DFT results

When an In atom (neighbours O at 2.08, 2.09, 2.12, 2.14, 2.26 and 2.27 Å; nearest metal In at 3.13 Å; 2.58 Å from the defect) at interstitial H (charge +1; as a hydroxyl; nearest metals In at 2.4 Å, In at 2.6 Å, In at 2.8 Å, In at 2.9 Å and In at 3.4 Å) in amorphous indium gallium zinc oxide with an atomic ratio of In:Ga:Zn = 3:1:2 is calculated with r²SCAN (remark: not checked against measurements; a learned potential made the glass; without the cell's charged background, about 0.2 eV higher per unit of positive charge; with the core hole its sign may differ), the initial-state In 1s binding-energy shift (relative to its element's mean in the defect-free film) is -0.43 eV and the initial-state In 1s binding-energy shift (relative to the same atom without the defect) is -0.23 eV.
When an In atom (bonded to 5 O; 3.77 Å from the defect) at an O vacancy (charge 0; the missing O was bonded to 2 In and 1 Ga; nearest metals In at 1.7 Å, Ga at 1.7 Å, In at 1.8 Å, Zn at 3.4 Å and In at 3.8 Å) in a-InGaZnO₄ (low density, 4.75 g/cc) is calculated with r²SCAN (remark: not checked against measurements; a learned potential made the glass; with the core hole its sign may differ), the initial-state In 1s binding-energy shift (relative to its element's mean in the defect-free film) is -0.14 eV and the initial-state In 1s binding-energy shift (relative to the same atom without the defect) is 0.02 eV.
When an In atom (with a share of the trapped electrons; neighbours O at 2.19, 2.22, 2.23 and 2.42 Å; nearest metal Zn at 2.85 Å; 3.47 Å from the defect) at an O vacancy holding one H (charge -1; as H on metal; the missing O was bonded to 1 In, 1 Ga and 2 Zn; nearest metals Zn at 2.0 Å, Ga at 2.0 Å, In at 2.1 Å, Zn at 2.3 Å and Zn at 3.4 Å) in amorphous indium gallium zinc oxide with an atomic ratio of In:Ga:Zn = 1:1:2 is calculated with r²SCAN (remark: not checked against measurements; a learned potential made the glass; it may ionize in a larger cell; metals trap two of the electrons, and in HSE06 such forms are almost never as stable as charge +1; without the cell's charged background, about 0.2 eV higher per unit of positive charge; with the core hole its sign may differ), the initial-state In 1s binding-energy shift (relative to its element's mean in the defect-free film) is 0.05 eV and the initial-state In 1s binding-energy shift (relative to the same atom without the defect) is 0.16 eV.
We ran r²SCAN on an In atom (neighbours O at 2.19, 2.21, 2.21, 2.22 and 2.23 Å; H at 1.78 Å; nearest metal In at 3.11 Å; 1.78 Å from the defect) at an O vacancy holding one H (charge -1; as H on metal; the missing O was bonded to 3 In and 1 Ga; nearest metals Ga at 1.3 Å, In at 1.7 Å, In at 2.6 Å, In at 2.6 Å and In at 3.7 Å) in amorphous In-Ga oxide (In:Ga = 3:1) (remark: not checked against measurements; a learned potential made the glass; metals trap two of the electrons, and in HSE06 such forms are almost never as stable as charge +1; without the cell's charged background, about 0.2 eV higher per unit of positive charge; with the core hole its sign may differ) and found that its initial-state In 1s binding-energy shift (relative to its element's mean in the defect-free film) is 0.13 eV and its initial-state In 1s binding-energy shift (relative to the same atom without the defect) is 0.05 eV.
When an In atom (bonded to 6 O; 3.46 Å from the defect) at interstitial H (charge +1; as a hydroxyl; nearest metals In at 2.6 Å, In at 2.6 Å, In at 2.6 Å, In at 3.1 Å and In at 3.5 Å) in am-In₂O₃ is calculated with r²SCAN (remark: not checked against measurements; a learned potential made the glass; without the cell's charged background, about 0.2 eV higher per unit of positive charge; with the core hole its sign may differ), the initial-state In 1s binding-energy shift (relative to its element's mean in the defect-free film) is -0.01 eV and the initial-state In 1s binding-energy shift (relative to the same atom without the defect) is -0.03 eV.
We ran r²SCAN on an In atom (bonded to 5 O; 3.99 Å from the defect) at an O vacancy (charge 0; the missing O was bonded to 4 Zn; nearest metals Zn at 1.7 Å, Zn at 1.9 Å, Zn at 1.9 Å, Zn at 3.0 Å and In at 3.4 Å) in amorphous indium gallium zinc oxide with an atomic ratio of In:Ga:Zn = 1:1:4 (remark: not checked against measurements; a learned potential made the glass; with the core hole its sign may differ) and found that its initial-state In 1s binding-energy shift (relative to its element's mean in the defect-free film) is -0.15 eV and its initial-state In 1s binding-energy shift (relative to the same atom without the defect) is -0.02 eV.
When an In atom (bonded to 6 O; 3.84 Å from the defect) at an O vacancy holding one H (charge -1; as H on metal; the missing O was bonded to 4 In; nearest metals In at 1.7 Å, In at 1.9 Å, In at 2.2 Å, In at 3.1 Å and In at 3.7 Å) in amorphous In-Ga-Zn oxide (In:Ga:Zn = 10:1:1) is calculated with r²SCAN (remark: not checked against measurements; a learned potential made the glass; it may ionize in a larger cell; metals trap two of the electrons, and in HSE06 such forms are almost never as stable as charge +1; without the cell's charged background, about 0.2 eV higher per unit of positive charge; with the core hole its sign may differ), the initial-state In 1s binding-energy shift (relative to its element's mean in the defect-free film) is -0.05 eV and the initial-state In 1s binding-energy shift (relative to the same atom without the defect) is -0.05 eV.
When an In atom (bonded to 5 O; 3.77 Å from the defect) at an O vacancy holding two H (charge +2; as one H on metal and a hydroxyl; the missing O was bonded to 3 In; nearest metals In at 2.1 Å, In at 2.5 Å, Zn at 2.8 Å, In at 2.9 Å and Zn at 3.4 Å) in amorphous indium gallium zinc oxide with an atomic ratio of In:Ga:Zn = 4:2:3 is calculated with r²SCAN (remark: not checked against measurements; a learned potential made the glass; without the cell's charged background, about 0.2 eV higher per unit of positive charge; with the core hole its sign may differ), the initial-state In 1s binding-energy shift (relative to its element's mean in the defect-free film) is 0.34 eV and the initial-state In 1s binding-energy shift (relative to the same atom without the defect) is 0.20 eV.
When an In atom (bonded to 6 O; to 7 O without the defect; 3.04 Å from the defect) at interstitial H (charge -1; as H on metal; nearest metals In at 2.0 Å, In at 2.0 Å, In at 2.8 Å, In at 2.9 Å and In at 3.0 Å) in amorphous indium gallium zinc oxide with an atomic ratio of In:Ga:Zn = 3:1:1 is calculated with r²SCAN (remark: not checked against measurements; a learned potential made the glass; usually not the lowest form at this charge; includes a lasting rearrangement of the glass; without the cell's charged background, about 0.2 eV higher per unit of positive charge; with the core hole its sign may differ), the initial-state In 1s binding-energy shift (relative to its element's mean in the defect-free film) is 0.20 eV and the initial-state In 1s binding-energy shift (relative to the same atom without the defect) is -0.04 eV.
We ran r²SCAN on an In atom (bonded to 6 O; 3.97 Å from the defect) at an O vacancy holding one H (charge -1; as H on metal; the missing O was bonded to 3 In; nearest metals In at 1.7 Å, In at 1.9 Å, In at 2.4 Å, Ga at 3.4 Å and In at 3.4 Å) in non-crystalline In-Ga oxide of metal composition In:Ga = 1:1 (remark: not checked against measurements; a learned potential made the glass; metals trap two of the electrons, and in HSE06 such forms are almost never as stable as charge +1; without the cell's charged background, about 0.2 eV higher per unit of positive charge; with the core hole its sign may differ) and found that its initial-state In 1s binding-energy shift (relative to its element's mean in the defect-free film) is -0.34 eV and its initial-state In 1s binding-energy shift (relative to the same atom without the defect) is 0.09 eV.
We ran r²SCAN on an In atom (bonded to 5 O; 2.62 Å from the defect) at interstitial H (charge +1; as a hydroxyl; nearest metals Zn at 2.4 Å, Zn at 2.5 Å, In at 2.6 Å, In at 2.7 Å and In at 2.9 Å) in non-crystalline In-Zn oxide of metal composition In:Zn = 2:1 (remark: not checked against measurements; a learned potential made the glass; without the cell's charged background, about 0.2 eV higher per unit of positive charge; with the core hole its sign may differ) and found that its initial-state In 1s binding-energy shift (relative to its element's mean in the defect-free film) is 0.37 eV and its initial-state In 1s binding-energy shift (relative to the same atom without the defect) is 0.35 eV.
We ran r²SCAN on an In atom (with a share of the trapped electrons; neighbours O at 2.05, 2.27, 2.29 and 2.58 Å; nearest metal Zn at 2.59 Å; 4.78 Å from the defect) at an O vacancy holding one H (charge -1; as H on metal; the missing O was bonded to 2 In and 2 Zn; nearest metals Zn at 1.9 Å, In at 1.9 Å, Zn at 2.3 Å, In at 2.6 Å and Zn at 3.7 Å) in amorphous indium gallium zinc oxide with an atomic ratio of In:Ga:Zn = 2:1:3 (remark: not checked against measurements; a learned potential made the glass; it may ionize in a larger cell; metals trap two of the electrons, and in HSE06 such forms are almost never as stable as charge +1; without the cell's charged background, about 0.2 eV higher per unit of positive charge; with the core hole its sign may differ) and found that its initial-state In 1s binding-energy shift (relative to its element's mean in the defect-free film) is 0.16 eV and its initial-state In 1s binding-energy shift (relative to the same atom without the defect) is 0.26 eV.
We ran r²SCAN on an In atom (bonded to 5 O; 3.27 Å from the defect) at interstitial H (charge -1; as H on metal; nearest metals Zn at 1.7 Å, In at 2.0 Å, Ga at 2.7 Å, In at 3.2 Å and In at 3.3 Å) in amorphous indium gallium zinc oxide with an atomic ratio of In:Ga:Zn = 2:1:1 (remark: not checked against measurements; a learned potential made the glass; usually not the lowest form at this charge; without the cell's charged background, about 0.2 eV higher per unit of positive charge; with the core hole its sign may differ) and found that its initial-state In 1s binding-energy shift (relative to its element's mean in the defect-free film) is 0.23 eV and its initial-state In 1s binding-energy shift (relative to the same atom without the defect) is -0.07 eV.
We ran r²SCAN on an In atom (bonded to 5 O and 1 H; to 6 O without the defect; 2.29 Å from the defect) at an O vacancy holding two H (charge +2; as one H on metal and a hydroxyl; the missing O was bonded to 2 In, 1 Ga and 1 Zn; nearest metals In at 1.6 Å, Ga at 2.4 Å, In at 2.5 Å, Zn at 2.8 Å and In at 3.7 Å) in amorphous indium gallium zinc oxide with an atomic ratio of In:Ga:Zn = 4:1:1 (remark: not checked against measurements; a learned potential made the glass; without the cell's charged background, about 0.2 eV higher per unit of positive charge; with the core hole its sign may differ) and found that its initial-state In 1s binding-energy shift (relative to its element's mean in the defect-free film) is 0.11 eV and its initial-state In 1s binding-energy shift (relative to the same atom without the defect) is 0.26 eV.
We ran r²SCAN on an In atom (bonded to 5 O; to 4 O without the defect; 3.33 Å from the defect) at an O vacancy holding one H (charge -1; as H on metal; the missing O was bonded to 1 In, 1 Ga and 1 Zn; nearest metals Ga at 1.6 Å, In at 2.2 Å, Zn at 2.9 Å, In at 3.3 Å and In at 3.5 Å) in amorphous In-Ga-Zn oxide (In:Ga:Zn = 5:1:6) (remark: not checked against measurements; a learned potential made the glass; it may ionize in a larger cell; metals trap two of the electrons, and in HSE06 such forms are almost never as stable as charge +1; without the cell's charged background, about 0.2 eV higher per unit of positive charge; with the core hole its sign may differ) and found that its initial-state In 1s binding-energy shift (relative to its element's mean in the defect-free film) is 0.18 eV and its initial-state In 1s binding-energy shift (relative to the same atom without the defect) is -0.28 eV.
We ran r²SCAN on an In atom (with a share of the trapped electrons; neighbours O at 2.16, 2.26, 2.28, 2.34 and 2.65 Å; nearest metal Ga at 2.59 Å; 4.85 Å from the defect) at interstitial H (charge -1; as a hydroxyl; nearest metals Zn at 2.3 Å, Ga at 2.5 Å, Ga at 2.5 Å, Zn at 2.6 Å and Zn at 2.8 Å) in amorphous indium gallium zinc oxide with an atomic ratio of In:Ga:Zn = 2:1:2 (remark: not checked against measurements; a learned potential made the glass; metals trap two of the electrons, and in HSE06 such forms are almost never as stable as charge +1; without the cell's charged background, about 0.2 eV higher per unit of positive charge; with the core hole its sign may differ) and found that its initial-state In 1s binding-energy shift (relative to its element's mean in the defect-free film) is 0.37 eV and its initial-state In 1s binding-energy shift (relative to the same atom without the defect) is -0.14 eV.